| compound | space group | method | result |
|---|---|---|---|
| Pt<sub>5</sub>Pd<sub>5</sub>Mo<sub>2</sub> | C2/m, No. 12 | r2SCAN | mean atomic volume 15.1 A^3/atom |
| Pb<sub>6</sub>Se<sub>5</sub>S | C2/m, No. 12 | r2SCAN+rVV10 shifted to the HSE06 gap | long-wavelength refractive index 4.03; electronic dielectric constant 16.3; index of refraction at 589 nm 5.15; birefringence Δn at long wavelengths 0.005; birefringence Δn at 589 nm 0.010; direct absorption onset at α = 1 μm⁻¹ 0.94 eV |